DFT results

clean Mo(110) surface, reaction Ti(NMe2)4 → C8H23N4Ti* + H* (by C-H scission; Ti(NMe2)4 = tetrakis(dimethylamido)titanium), 1.12 nm² periodic slab model / optB88-vdW//r²SCAN+rVV10 (remark: not checked against measurements) / annealed-surface reaction energy, separated reactants to adsorbed products -3.88 eV
low-density amorphous InGaZnO4 (4.75 g/cm³), Ga atom (neighbours O at 1.80, 1.85, 1.91 and 1.92 Å; nearest metal Zn at 2.81 Å; 4.33 Å from the defect) at an O vacancy (charge +1; the missing O was bonded to 3 In; nearest metals In at 2.0 Å, In at 2.3 Å, In at 2.4 Å, Ga at 3.3 Å and Ga at 3.7 Å) / LAK on r²SCAN geometries (remark: not checked against measurements; a learned potential made the glass; the isotropic part lacks core polarization; this form is never the stable one in HSE06) / Fermi contact term of the ⁶⁹Ga nucleus 83.0 MHz / smallest-magnitude principal value of the ⁶⁹Ga hyperfine tensor 76.0 MHz / gallium-69 principal hyperfine parameter A of intermediate magnitude 77.0 MHz / principal value of A(⁶⁹Ga) with the largest magnitude 96.0 MHz
thermal ALD of Ni2Si on Ni-terminated δ-Ni2Si(100) (axes b < a < c) from Ni(EtCp)2, then Si3H8, doses: 10 Pa for 2 s then 100 Pa for 10 s, with 5 s purges / a mean-field microkinetic model on rev-vdW-DF2 (worse than guessing on published processes) (remark: this model missed its lab check; growth from the precursor alone may be false; the model has no sink for the precursor's carbon, so any that stays limits growth; saturation is unsure, as dense layers rebuild the surface; no growth of Ni2Si, with solid C favoured; that may be false, as this functional puts deposition too far uphill) / net areal density of Ni atoms added per cycle at 100 °C 0.00 atoms/nm² / net areal density of Si atoms added per cycle at 100 °C 0.0076 atoms/nm²
reaction Hf(N(CH3)2)(NH3)* → Hf(N(CH3)2)* + NH3* on Hf/N-terminated HfN(100) / optB88-vdW//rev-vdW-DF2 (remark: this method puts whole depositions too far uphill; the program warned about an electronic state) / reaction energy relative to isolated adsorbed species, without coadsorbate interactions 0.07 eV
the gas-phase reaction Mo(EtCp)(CO)2(NO) + H2 → MoH(CO)2(NO) + EtCpH / PBE0-D3(BJ) / size of the imaginary frequency along the reaction coordinate at the transition state 1322 1/cm / interatomic distance of the breaking hydrogen-hydrogen bond in the transition structure 1.168 Å / breaking Mo-C bond length in the transition state 3.295 Å / d(C-H) of the forming bond in the transition state 1.302 Å / d(Mo-H) of the forming bond in the transition state 1.847 Å
second TS in the Ge-Si bond-breaking reaction of the SiGe model cluster Ge(SiH3)F2-SiH3 with OH⁻(aq), 3 further explicit waters, etchant at 1 mol/L, associative path; at this point: Ge-Si breaks and H transfer / B3LYP-D4/C-PCM / Ge–Si_LG distance (LG: leaving group) 4.098 Å / imaginary frequency magnitude 1000 1/cm
NH3 + I → NH2 + HI reaction with all species adsorbed on N/Ti-terminated TiN(100) / rev-vdW-DF2 (remark: this method missed its lab check; a lower minimum lies just before the saddle) / activation energy E_a (reference: reactants adsorbed separately) 2.01 eV
gas-phase dissociation Al(vinyl) → Al + C2H3 / B2GP-PLYP-D3(BJ)//ωB97X-D3(BJ) (remark: not checked against measurements) / D_0 3.41 eV
amorphous In-Ga-Zn oxide (In:Ga:Zn = 1:1:4), Ga atom (with a share of the trapped electrons; neighbours O at 1.84, 1.86 and 1.90 Å; nearest metal Zn at 2.51 Å; 1.63 Å from the defect) at an O vacancy (charge 0; the missing O was bonded to 1 Ga and 2 Zn; nearest metals Zn at 1.5 Å, Ga at 1.6 Å, Zn at 1.8 Å, Zn at 3.4 Å and In at 3.6 Å) / LAK ΔSCF on r²SCAN geometries (remark: not checked against measurements; a learned potential made the glass) / core-electron binding energy shift ΔCEBE of Ga 2p from the Ga mean in the defect-free film -0.66 eV
the reaction cyclo[CCCHCHCH]* → CCHCHCHC* on Si/Ti-terminated C54-TiSi2(131) (axes a < b < c) / harmonic transition-state theory on optB88-vdW//rev-vdW-DF2 (remark: the same calculation in rev-vdW-DF2 missed its lab check on barriers) / log10(k_1/s⁻¹), forward step, T = 200 °C -2.5 / log10(k_1/s⁻¹), forward step, T = 300 °C 0.3 / log10(k_1/s⁻¹), forward step, T = 400 °C 2.3 / log10 of the reverse rate coefficient in s⁻¹ at 300 °C 3.5
gaseous MgCp(SMe), name: (cyclopentadienyl)(methanethiolato)magnesium / ωB97M-V//ωB97X-D3(BJ) (remark: not checked against measurements) / vertical ionization potential 8.29 eV / adiabatic ionisation potential (AIP) 8.07 eV / electron affinity E(optimized neutral) − E(optimized anion) 0.17 eV / anion VDE 0.88 eV
amorphous Si2N2O substrate exposing 1.7 NH2, 3.4 OH and 3.4 NH sites per square nanometer, reaction O-H* + Si2H6 → O-SiH3* + SiH4, 1.18 nm² periodic slab model / HSE06-D3(BJ)//r²SCAN+rVV10 (remark: r2SCAN+rVV10 missed its lab check on barriers; its edge-sharing tetrahedra may be unusually reactive; one patch of a glass that a learned potential made; the slab has a lower form) / activation energy from the adsorbed state 1.67 eV / apparent activation energy relative to the separated reactants 1.08 eV
the aqueous equilibrium [RuO4] + H2O ⇌ [RuO4(OH)]⁻ + H⁺ / ωB97M-V/SMD//B3LYP-D4 with no outer waters and a literature proton hydration energy (remark: this method missed its lab check; the method's mean absolute error on like measurements is 4.1 log units) / pKa (25 °C) 22.1 / ΔG° of reaction at 25 °C 126.4 kJ mol⁻¹
wurtzite-type GaN with yttrium substituted on 33.3% of the cation sites, zero stress, one Ga32Y16N48 special quasirandom structure (SQS) / DFT-r2SCAN (remark: not checked against measurements) / static relative permittivity ε_r normal to c at constant strain 11.66 / ε_33^S (static) 15.17
β-Si3N4(0001) with 6.0 F and 6.0 NH per nm², C atom (in CH3; bonded to 3 H, and to Si of the surface) of reacted AlMe3 (split into C2H6AlF (with F from the slab, with no bond to the surface) and CH3 (on Si)), areal coverage of 0.67 per square nanometer / r²SCAN+rVV10 (remark: other products may be lower) / bond length d(C-H) 1.09 Å / adsorbate–surface C–Si bond length 1.87 Å / height relative to the topmost heavy atom of the surface before adsorption 0.4 Å
substitutional sodium on an tantalum site in a-Ta50C25N25, mean value over the sites sampled / DFT-r2SCAN (remark: not checked against measurements; a learned potential made the glass) / formation energy of the substitutional atom, bulk Na and Ta references 2.22 eV
Ta((CH3)3CN)(N(CH3)2)3 adsorbed on N-terminated ε-TaN(10-11) / optB88-vdW//rev-vdW-DF2 (remark: the same calculation in rev-vdW-DF2 missed its lab check on binding energies; some starts fell apart, so it may be short-lived) / Gibbs free energy change on adsorption (harmonic) at 200 °C and 10 Pa -2.40 eV / Gibbs free energy change on adsorption (harmonic) at 300 °C and 10 Pa -2.02 eV / Gibbs free energy change on adsorption (harmonic) at 400 °C and 10 Pa -1.64 eV
monoclinic ZrO2 (P21/c, no. 14), hafnium replacing zirconium adjacent to a hydrogen interstitial, charge +1, C1 symmetry, local vibrational mode: the 2nd highest of 2, a bend or wag of H across its bond to O / HSE06 at r²SCAN's lattice / harmonic frequency 969 1/cm
SiH2Cl2/(2×2)-O/Ru(0001) with a quarter monolayer of hcp-site O, non-dissociative adsorption, θ = 0.99 nm⁻² / r²SCAN+rVV10 (remark: at best metastable, as a reacted form is lower in r2SCAN+rVV10) / distortion energy of the surface on adsorption 0.03 eV / molecular deformation energy on adsorption 0.06 eV / E_int between the deformed adsorbate and surface -0.92 eV / nonlocal correlation contribution to the adsorption energy (dispersion) -0.38 eV / zero-point energy change upon adsorption (ΔZPE) 0.01 eV / highest harmonic ν̃ of the adsorbate 2308 1/cm
isolated Ta atom on free-standing monolayer 1H-MoS2 with one Nb-for-Mo substitution, at its landing site / r²SCAN+rVV10 / electrons lost by Ta according to Bader charge analysis 0.98 e / Hirshfeld spin moment of Ta 2.74 μ_B / total magnetization 4 μ_B / minimum Ta–S distance 2.44 Å / minimum Ta–Nb distance 3.12 Å
GaN, boron replacing gallium adjacent to a fluorine interstitial, charge state -1 / DFT-r2SCAN (remark: such values missed their lab check, which had only other elements) / initial-state Ga 2p core-level binding-energy shift relative to the perfect crystal, averaged over 3 atoms 2.3 Å from the defect center -0.68 eV / initial-state Ga 2p BE shift vs. pristine bulk (one atom, 3.7 Å from defect center) -1.03 eV / initial-state Ga 2p core-level binding-energy shift relative to the perfect crystal, averaged over 3 atoms 4.5 Å from the defect center -0.31 eV
SrNiGe2 (Cmcm), r2SCAN structure, axes c < a < b / DFT-HSE06 / specific Sharvin conductance, (111) plane 0.563 ×10¹⁵ S/m²
bcc Mo(110) / 4 atomic planes of hcp Ti(0001) / hcp Ru(0001) junction, stack listed bottom to top, 11:10:12 surface unit cells, maximum strain 3.6%, twist between close-packed rows of successive crystals 0° then 28° / DFT-r2SCAN (remark: an idealized interface) / plane-to-plane distance from the topmost titanium layer to the first ruthenium layer above it 2.15 Å / closest Ti–Ru contact distance between the Ti and the overlying Ru 2.35 Å
O vacancy with added H and OH near the interface of HfO2/SiO2 on Si0.75Ge0.25(001) strained to Si, in amorphous SiO2 on top of Si0.75Ge0.25(001), 0.1 Å away from their boundary, interface 1 / DFT-r2SCAN (remark: one site in one model; this method missed its lab check) / O–H separation at charge state 0 0.964 Å / harmonic O–H stretching wavenumber in charge state 0 3773 1/cm / anharmonic O-H stretch vibration wavenumber, q = 0 3603 1/cm / harmonic O-D stretching-mode wavenumber in the 0 charge state 2747 1/cm / anharmonic O-D stretching frequency, charge state 0 2656 1/cm
HfO2, tetragonal, S.G. P42/nmc, 6.25% of cation sites occupied by Si, on a (111) polar-phase template at -1% epitaxial strain, in its own energetically favored orientation, one Hf30Si2O64 quasirandom configuration / r²SCAN+rVV10 (remark: this method missed its lab check; the tetragonal cell is distorted, and is tetragonal only on average) / energy relative to the polar orthorhombic Pca2_1 film -30.4 meV per formula unit
TaC (Fm-3m, no. 225), Si randomly substituted for Ta, 12% of Ta sites, equivalent to 5.8 per 100 total lattice sites / DFT-PBEsol / atomic RMSD from ideal lattice sites 0.07 Å / largest principal strain against the perfect crystal at equal volume (in any cell, uncertain by up to 2 points) 0.2 %
gas-phase reaction Hf2Cl8 → 2 HfCl4 / ωB97M-V//PBE0-D3(BJ) (remark: not checked against measurements) / ΔH_diss(298 K) 37.5 kJ mol⁻¹
gaseous FeCp2, name: bis(cyclopentadienyl)iron / B2GP-PLYP-D3(BJ)//ωB97X-D3(BJ) / vertical ionization potential 6.52 eV
4H-SiC (P63mc, no. 186), V_C, 4H phase, carbon k position, q = +2, 1×10²⁶ defects/m³, 300 K, relaxation-time approx., no scattering by free electrons or holes / HSE06 (partly with r²SCAN force constants) + T-matrix and Boltzmann transport (remark: the same calculation in r2SCAN missed its lab check on dopants that give free carriers; the defect's scattering is probably a little low; from a small supercell, whose images affect the defect strongly; a lower structure may have been missed; this charge state may not be the stable one) / upper cutoff frequency for 50% of the cumulative phonon thermal conductivity 2.6 THz / MFP below which phonons contribute 50% of the lattice thermal conductivity 1800 nm
nitrogen incorporated in place of oxygen in an amorphous In-Ga-O network (In-to-Ga ratio of 1 to 1), on a threefold-coordinated O site with Ga (1.88, 1.93 Å) and In (2.17 Å) neighbors in the pristine host / DD-PBE0 (remark: a learned potential made the glass; not checked against measurements, and a related check on crystals missed; one site in one model) / energy change on filling the oxygen vacancy from ½N2 (charge 0 before and -1 after, Fermi level at the conduction band edge, negative if favourable) -0.13 eV / energy change on filling the oxygen vacancy from ½N2 (charge +2 before and -1 after, Fermi level at the conduction band edge, negative if favourable) -0.19 eV
amorphous Al2O3 bearing 7.2 OH groups per square nanometer, C atom (bonded to 2 O and C) of intact adsorbed tBuCOOH, areal coverage of 0.90 per square nanometer / PBEsol ΔSCF on r²SCAN+rVV10 geometries (remark: not checked against measurements; one small patch, and a learned potential made the glass; the surface is metastable, as it has a lower form; less sure, as electrons probably drifted into a level that the hole pulls down) / core-level C 1s binding-energy shift (relative to C bonded to 2 O and C in gaseous tBuCOOH) -0.02 eV
Mo3Al (Pm-3n, no. 223), freestanding 0.43 nm thick membrane with (100) surface orientation, made, 3 atomic layers thick, two Al/Mo-terminated surfaces, T = 300 K, current parallel to the more resistive in-plane <100> axis / RPBE on rescaled r²SCAN geometries (remark: not checked against measurements; functionals differ widely on its moments) / width-normalised Sharvin conductance G_Sh/W 4.98 G₀/nm / Sharvin conductance per unit cross section G_Sh/A 0.884 ×10¹⁵ S/m² / (G_bal/A)/(G_bal/A)_bulk 1.57 / CRTA conductivity divided by the bulk value at identical τ 1.30